GW (G0W0 from PBEsol) gives PdRb2F2Cl2 (space group Pmm2) a computed E_g (direct) of 4.313 eV. HSE06 predicts that PbGe2SeTe2 (space group P3m1) has a computed E_g (direct) of 1.055 eV and a hole effective mass m_h* harmonically averaged over directions of 0.216 m0. HSEsol gives AuLiGe2 (space group P-6m2) (remark: doubtful: the gap is so narrow that the bands may be crossed or inverted) a computed E_g (direct) of 0.719 eV. r2SCAN gives InB4N5 (space group Imm2) a computed E_g (direct) of 2.664 eV. DSH predicts that spinel ZnGa2O4 (space group Fd-3m) has a computed E_g (direct) of 5.964 eV. PBEsol gives Al4P3As (space group P3m1) a computed E_g (direct) of 1.935 eV. HSE06 predicts that SnMgK2Te4 (space group I-42m) has a computed E_g (direct) of 1.881 eV. PBEsol gives Cd2HgMg2S5 (space group I-4m2) (at 1.5 GPa) a computed E_g (direct) of 1.168 eV. WC predicts that loellingite FeAs2 (remark: doubtful: the k-points may have missed a band edge, or a crossing of bands) has a computed E_g (direct) of 0.490 eV. PBEsol predicts that Nb2Mg3O8 (space group R-3m) has a computed E_g (direct) of 4.564 eV. HSE06 predicts that half-Heusler HfPtGe (space group F-43m) (+2.4% biaxial strain in the (111) plane, other dimensions held) has a computed E_g (direct) of 1.474 eV. LDA predicts that rock-salt SrO (space group Fm-3m) (under uniaxial strain of -0.5% in the [110] direction) has a computed E_g (direct) of 3.111 eV. Experimentally, unstrained SrO (NaCl structure, Fm-3m) has a smallest direct gap of 5.79 eV (2 K, at X). LDA predicts that Cu2BeCl4 (space group I-42m) has a computed E_g (direct) of 1.438 eV. PBEsol gives Cu2NaTlSe2 (space group P-3m1) (remark: doubtful: the gap is so narrow that the bands may be crossed or inverted) a computed E_g (direct) of 0.084 eV. HSE12s gives Cu2GeS2Te (space group Imm2) (under uniaxial strain of -2% in the [010] direction) a computed E_g (direct) of 1.516 eV. HSE06 predicts that InGaS2 (space group R3m) (lattice fixed to that of ScInS2) (remark: doubtful: a control may not isolate what it is meant to, or may not be quite as described) has a computed E_g (direct) of 1.472 eV. HSE06 predicts that InB3N4 (space group P-43m) (at 6 GPa) has a computed E_g (direct) of 4.677 eV. GW (G0W0 from HSE06) gives Mg4Te3S (space group Cm) a computed E_g (direct) of 3.361 eV. vdW-DF-C09 gives Al3PSb2 (space group I-4m2) a computed E_g (direct) of 0.897 eV. PBE0-1/3 gives HP3-SiS2 (ε_biax = +1.6% in the (001) plane) a computed E_g (direct) of 5.759 eV, a strain energy of 0.804 meV atom⁻¹ and an average in-plane stress (tensile positive) of 0.442 GPa. sX-LDA predicts that NO2 (space group P-1) has a computed E_g (direct) of 4.178 eV. r2SCAN predicts that Co2ZrHfAs2 (space group P-4m2) (lattice fixed to that of HfZrIr2As2) has a computed E_g (direct) of 1.088 eV. PBEsol gives Mg2ZnO3 (space group Cc) (+2.4% biaxial strain in the (001) plane) a computed E_g (direct) of 2.142 eV. LAK gives Ge2BiSbSe5 (space group Cm) a computed E_g (direct) of 0.415 eV. PBEsol gives MgLa2TiO6 (space group C2/m) (+2.4% uniaxial strain along [001], other dimensions held) a computed E_g (direct) of 3.273 eV. HSE06 gives Ga4In3P6As (space group R3m) (ε_biax = -1.5% in the (0001) plane) a computed E_g (direct) of 1.609 eV, a strain energy of 5.521 meV atom⁻¹ and an average in-plane stress (tensile positive) of -2.621 GPa. evGW@r2SCAN gives GeH3Cl (space group Cmc2_1) (at 3 GPa) a computed E_g (direct) of 8.293 eV. LDA gives HgSrKAs (space group F-43m) (lattice fixed to that of KSrHgSb) a computed E_g (direct) of 0.728 eV. GW (G0W0 from r2SCAN) gives AgYTe2 (space group P-42_1m) a computed E_g (direct) of 1.629 eV. LDA (VWN) gives cuprite (Cu2O) (+3% (111) biaxial strain, out-of-plane dimension fixed) a computed E_g (direct) of 0.398 eV. Experiment gives unstrained Cu2O (Pn-3m) a band gap of 2.12 eV (300 K). HSE06 predicts that InK2CsCl6 (space group R3) (ε_biax = -1% in the (0001) plane) has a computed E_g (direct) of 5.386 eV. r2SCAN predicts that BeHgZnS3 (space group Imm2) (-1.5% biaxial strain in the (100) plane) has a computed E_g (direct) of 1.698 eV.